First-principles data

Compound  Symmetry  System  Functional  Remark  Result
Si0.5Ge0.5(100)-2×1 with one Cl saturating the dangling bond of each dimer atom  -  etch step (*Ge)SiCl3 + H(g) → *Ge• + SiHCl3(g) (H• breaking the last Si-Ge back bond, from the Si side; once the site has reacted with 2 Cl2), at a site with one Si that starts bonded to Cl at 2.07, Cl at 2.07, Cl at 2.08, Cl at 2.69 and Ge at 2.55 Å, whose 2.55 Å bond breaks, 1.22 nm² cell  r2SCAN+rVV10  includes the strain of a crowded layer; one random arrangement of the alloy  ΔZPE for reactant adsorption 0.02 eV
gaseous PtCl2(tmeda)  -  name: dichloro(tetramethylethylenediamine)platinum  ωB97M-V without VV10//ωB97X-D3(BJ)  not checked against measurements  average static electronic dipole polarizability 23.1 Å³
amorphous InGaZnO4 with 6.9 OH/nm²  -  band of the Si-Cl stretch of Cl bonded to Si (the lower in wavenumber of 2 such; one mode per cell) at the reacting site after the step O-Si(SiCl3)Cl2* + H2O → O-Si(SiCl3)Cl(OH)* + HCl (earlier: Si2Cl6 binds at O-H and loses Cl as HCl; SiCl3 = trichlorosilyl), 1.2 nm² cell  r2SCAN+rVV10  such values missed their lab check in r2SCAN+rVV10; one small patch, and a learned potential made the glass; the product may have lower forms  ν̃_harm 438 cm-1
HfSiO4  I41/amd  B on Si's site next to Si on Hf's site, charge -2, spin 1/2, about Cs symmetry, nucleus: B with 4 O at 1.46 to 1.54 Å, part of the defect, 2.41 Å from the atom with the most spin  r2SCAN on HSE06 geometries  -  nuclear quadrupole coupling constant of ¹¹B 0.74 MHz; net unpaired spin inside the atomic Voronoi polyhedron 0.001 electrons
one Co adatom on 0.25 ML Cl/Cu(100)  -  -  transition-state theory on r2SCAN+rVV10  not checked against measurements; the added element's arrangement is assumed; the prefactor is assumed, and may be tenfold off  k_hop per path along the easiest direction (T = 25 °C) 1.6e+07 s⁻¹; k_hop per path along the easiest direction (T = 100 °C) 2.6e+08 s⁻¹; k_hop per path along the easiest direction (T = 250 °C) 7.1e+09 s⁻¹; k_hop per path along the easiest direction (T = 400 °C) 4.7e+10 s⁻¹
amorphous indium-zinc oxide (1:1 In:Zn)  -  O atom (bonded to 4 In; 3.45 Å from the defect) at an O vacancy holding one H (charge -1; as H on metal; the missing O was bonded to 1 In and 3 Zn; nearest metals Zn at 2.2 Å, Zn at 2.2 Å, Zn at 2.2 Å, In at 2.3 Å and Zn at 2.7 Å)  r2SCAN  not checked against measurements; a learned potential made the glass; it may ionize in a larger cell; metals trap two of the electrons, and in HSE06 such forms are almost never as stable as charge +1; without the cell's charged background, about 0.2 eV higher per unit of positive charge; with the core hole its sign may differ  initial-state O 1s binding energy relative to the average for oxygen in the defect-free film -0.13 eV; O 1s binding energy shift without final-state effects, relative to the same atom in the absence of the defect 0.06 eV
α-cristobalite SiO2(101) with a single-silanol density of 4.9 nm⁻²  -  band of the Si-O stretch of O bonded to Hf and Si (mixed with the Si-O stretch of OH bonded to Si; one mode per cell) at the reacting site after the step O-Hf(OMe)3* → O-HfH(OMe)2* + H2C=O (earlier: Hf(OMe)4 monomer binds at O-H and loses OMe as MeOH), 1.6 nm² cell  rev-vdW-DF2  not checked against measurements; the product may have lower forms  surface-normal component of the infrared intensity per cell 250 km/mol
amorphous In-Ga-Zn oxide (In:Ga:Zn = 2:1:3)  -  Zn atom (bonded to 4 O; to 5 O without the defect; 2.57 Å from the defect) at an O vacancy (charge +2; the missing O was bonded to 1 In and 3 Zn; nearest metals Zn at 1.9 Å, Zn at 2.1 Å, In at 2.5 Å, Zn at 2.6 Å and Zn at 3.1 Å)  r2SCAN  such values missed their lab check; a learned potential made the glass  ⁶⁷Zn quadrupole coupling constant (C_Q) 18.5 MHz; asymmetry ηQ of the quadrupole coupling tensor 0.77
the reaction SiCl4* → SiCl3* + Cl* on Si-terminated NbSi2(10-12) precovered with 5.2 I per nm²  -  1.53 nm² cell  harmonic transition-state theory on RPBE//rev-vdW-DF2  the surface itself rearranges; may be too fast, as any rise to the separated fragments isn't counted  log10(reaction probability per collision from the gas) at 300 °C, site blocking by the layer ignored -24.8
glassy In2O3  -  O atom (bonded to 4 In; 2.79 Å from the defect) at interstitial H (charge -1; as H on metal; nearest metals In at 2.0 Å, In at 2.1 Å, In at 2.4 Å, In at 2.8 Å and In at 3.3 Å)  HSE06 on r2SCAN geometries  such values missed their lab check; a learned potential made the glass; usually not the lowest form at this charge  C_Q (e²qQ/h) of ¹⁷O 1.59 MHz
Sc/V co-substituted rutile TiO2 (1 Sc and 1 V per 16 f.u., each replacing one Ti)  -  lowest arrangement found, stress-free, space group Cm  r2SCAN+rVV10  not checked against measurements  ECN of V 4.8; greatest distance of any V atom from its ideal site 0.20 Å; avg. bond distance for Sc 2.070 Å; shortest bond distance involving scandium 2.039 Å; ECN of Sc 6; greatest distance of any Sc atom from its ideal site 0.04 Å
Ru  Fm-3m  in shear on (111) along [1-10], other stresses relaxed  r2SCAN  -  true stress in shear at 1.4% strain 2.14 GPa; true stress in shear at 3.5% strain 5.28 GPa; true stress in shear at 7% strain 10.9 GPa
In-Ga-Zn oxide (amorphous, 5:1:6 metal atomic ratio)  -  O atom (bonded to 1 In and 3 Zn; 2.37 Å from the defect) at an O vacancy with one H 2.1 Å away (charge -1; as H on metal; the missing O was bonded to 2 In and 2 Zn; the metals nearest to the vacant site are In at 1.4 Å, Zn at 2.2 Å, Zn at 2.6 Å, Zn at 2.7 Å and In at 2.7 Å)  r2SCAN  not checked against measurements; a learned potential made the glass; the structure isn't a minimum in HSE06; it may ionize in a larger cell; metals trap two of the electrons, and in HSE06 such forms are almost never as stable as charge +1; without the cell's charged background, about 0.2 eV higher per unit of positive charge; with the core hole its sign may differ  initial-state O 1s binding energy relative to the average for oxygen in the defect-free film 0.13 eV; O 1s binding energy shift without final-state effects, relative to the same atom in the absence of the defect -0.17 eV
an extra Sr atom in organosilicate glass (SiCOH) with one methyl group to three Si  -  charge 0, mean over cells' lowest sites  DD-PBE0 on r2SCAN geometries  not checked against measurements; the glass is a bond-switching model  E_sol vs. isolated Sr atom -1.49 eV
O-site N near the a-HfO2/a-InGa3Zn2O8 interface  -  0.1 Å into the amorphous InGa3Zn2O8 from interface 1, at a site bonded to 2 Hf + 1 In  HSE06  one site in one model; a metastable level; the glass itself may hold the carrier; includes a wider rearrangement of the stack; not converged with the cell's size; this method missed its lab check; includes rebonding  vertical defect level above the valence band edge of amorphous InGa3Zn2O8, charge state 0 to -1 3.57 eV; structural relaxation energy after vertical charging, q = 0 to q = -1 1.41 eV; vertical defect level above the valence band edge of amorphous InGa3Zn2O8, charge state -1 to 0 0.90 eV; structural relaxation energy after vertical charging, q = -1 to q = 0 1.26 eV; offset ΔQ of the potential energy minima in the configuration coordinate diagram, 0/-1 21.2 amu^½ Å
amorphous indium-zinc oxide (1:5 In:Zn)  -  O atom (bonded to 1 In and 3 Zn; 2.31 Å from the defect) at an O vacancy with one H 2.3 Å away (charge -1; as H on metal; the missing O was bonded to 1 In and 4 Zn; the metals nearest to the vacant site are Zn at 1.5 Å, Zn at 1.7 Å, Zn at 2.0 Å, Zn at 2.4 Å and In at 2.4 Å)  r2SCAN  such values missed their lab check; a learned potential made the glass; it may ionize in a larger cell; metals trap two of the electrons, and in HSE06 such forms are almost never as stable as charge +1  C_Q (e²qQ/h) of ¹⁷O 2.37 MHz; asymmetry ηQ of the quadrupole coupling tensor 0.60
Ir(100) with adsorbed IrF6  -  -  rev-vdW-DF2  -  ΔZPVE on adsorption -0.02 eV; net charge of the adsorbed species by Bader analysis -1.33 e; adsorption-induced work function change at a coverage of one adsorbate per 1.19 nm² 1.24 eV; highest-frequency harmonic mode of the adsorbate 624 cm-1
Ti–O bond cleavage in Ti(OH)F2-OTi(OH)3 (a cluster model of TiO2) by HF2⁻ in aqueous solution  -  3 further explicit waters, etchant at 1 mol/L, a path on which the metal first binds the new group  ωB97M-V/C-PCM//B3LYP-D4  this method missed its lab check; the change with temperature is unreliable; the metal has fewer neighbors than in many solids, so may react far more easily than its film; the metal may hold too few waters; ωB97M-V's barriers on metals are below measured ones; forms with a further bridge, which can be much lower, were left out  decadic logarithm of the Eyring–Polanyi rate per bond in s⁻¹ at 80 °C with etchant at 1 mol dm⁻³ 1.9
beta-Ga2O3  -  C_O–Ti_Ga pair, charge 0, spin 1/2, on the Ga site with 6 O at a mean 2.00 Å and the O site with 3 Ga at a mean 1.87 Å, about Cs symmetry, nucleus: Ga with 4 O at 1.83 to 1.87 Å, 3.32 Å from the atom with the most spin, mean of 2 alike  HSE06  this charge is never the stable one  nuclear quadrupole coupling constant (NQCC) of gallium-69 13.7 MHz; asymmetry of the EFG tensor 0.68; net unpaired spin inside the atomic Voronoi polyhedron -0.001 electrons; l = 1 component of the spin population in the atom's PAW sphere -0.001 electrons
the reaction (CH3)2NNH2* → N(CH3)2* + NH2* on Rh(111) precovered with 1.9 (Cp) per nm²  -  1.57 nm² cell  RPBE//rev-vdW-DF2  the reactant is unbound in this method, so this means little  forward barrier Ea,fwd, referenced to the adsorbed reactant 0.40 eV
[Mn(C2H3N3)2(H2O)4]²⁺(aq)  -  octahedral, sextet, ligand bound by 2 ring N, protonated at ring N ×2; ligand, in any protonation state: 1,2,4-triazole  ωB97M-V/SMD//B3LYP-D4 with no outer waters  -  IAO partial charge of Mn 1.45 e; mean intrinsic atomic orbital charge per 1,2,4-triazole ligand 0.14 e; mean IAO fragment charge per aquo ligand 0.07 e; highest IAO charge on any H atom 0.434 e; integrated spin density on Mn 4.80
clean Au(111) single-crystal surface  -  ordered monolayer of the amine C12H27N (R-NH2 → RNH2*, R = dodecyl), 5.49 molecules per nm², 2 per cell  optB88-vdW on rev-vdW-DF2 geometries  not checked against measurements; noisy by about 0.05 eV; without the herringbone reconstruction  WF of the uncoated surface 5.49 eV
uncoated wurtzite-phase ZnO (10-10)  -  ordered monolayer of the carboxylic acid C12H24O2 (R-COOH → RCOO* + H*, R = undecyl, H* on a surface anion), 3.98 molecules per nm², 2 per cell  rev-vdW-DF2  -  number of gauche torsions along the tails, Ng 0 per cell; mean count of surface attachment bonds 1.5 per molecule; average adsorbate–substrate bond length d(O–Zn) 1.97 Å
Zn on Si's site near the interface of pseudomorphic Si0.75Ge0.25 on Si(001)  -  2.0 Å into the Si from interface 1, at a site bonded to 4 Si  HSE06  one site in one model; a charge may be bound only by the small cell; this method missed its lab check  Hubbard U of the defect level, U_eff, with q = 0 as the middle charge state 0.24 eV
the aqueous cleavage of the Hf-O bond of HfF3-OSi(OH)3 (a cluster model of a silicate of Hf) by HF with H3O⁺  -  3 further explicit waters, etchant at 1 mol/L, its parts already together, a path on which the metal first binds the new group  B3LYP-D4/C-PCM  this method missed its lab check; B3LYP-D4 and ωB97M-V disagree, so the saddle may be misplaced; the metal has fewer neighbors than in many solids, so may react far more easily than its film; the metal may hold too few waters; ωB97M-V's barriers on metals are below measured ones; forms with a further bridge, which can be much lower, were left out  ΔG at 25 °C from the lower to the upper of the two points defining the ωB97M-V barrier 66.7 kJ mol⁻¹
Co  P6_3/mmc, No. 194  freestanding 1.1-nm-thick (11-20)-oriented thin film, 9 atomic layers  PBEsol  this method missed its lab check on elements' work functions  work function 4.54 eV
wurtzite GaN  P63mc  Li on Ga's site next to Mn on Ga's site, charge 0, spin 1, about Cs symmetry, nucleus: Mn with 4 N at 1.71 to 1.84 Å, part of the defect and with the most spin  HSE06  transition-metal guests' couplings missed their lab check; the orbital term is left out, and may be large  principal value of A(⁵⁵Mn) with the smallest absolute value -27.8 MHz; intermediate-magnitude principal value of the ⁵⁵Mn hyperfine tensor -75.1 MHz; strongest principal component of the manganese-55 hyperfine interaction -129 MHz; core-polarization contribution to the ⁵⁵Mn isotropic hyperfine constant -269 MHz
sphalerite-structure ZnO:(Na,Ga) with 16.7 at.% Na and 16.7 at.% Ga relative to all cations  -  stress-free, one quasi-random Zn32Na8Ga8O48 cell  PBEsol  not checked against measurements  unit-cell parameter a 4.606 Å
TaN  P-62m, No. 189  Os_i diffusion  r2SCAN  not checked against measurements  diffusion barrier along [001] 2.89 eV; upper-bound activation energy for migration in three dimensions 3.65 eV
unpassivated a-HfO2  -  recoil ejection of O from the surface, kick along the outward normal to the O atom, which has 3 O-Hf bonds to the surface and lies 1.21 Å below the highest atom, 1.19 nm² cell at 0 K  r2SCAN  a learned potential made the glass  mean d_O-Hf to the surface prior to the kick 2.19 Å; q_Bader of the kicked O (before the kick) -1.28 e; mean Bader charge on the bonded Hf neighbors before the kick 2.60 e
gas-phase dissociative electron attachment e⁻ + Cu(nacnac)(PF3) → Cu(PF3)⁻ + nacnac  -  nacnac: N,N'-dimethyl-2,4-pentanediiminato  ωB97M-V//ωB97X-D3(BJ)  not checked against measurements  thermochemical reaction threshold ΔE(0 K) 3.15 eV
V_Ge near the interface of HfO2-capped SiO2 on Si0.5Ge0.5(001) strained to Si  -  1.7 Å into the Si0.5Ge0.5 from interface 1, the upper (001) face of Si0.5Ge0.5 against SiO2, at a site bonded to 4 Si, Fermi level at the VBM of Si0.5Ge0.5, against Ge  HISS  one site in one model; includes a wider rearrangement of the stack; not checked against measurements  formation energy of the 0 charge state 3.56 eV; formation energy of the -1 charge state 3.98 eV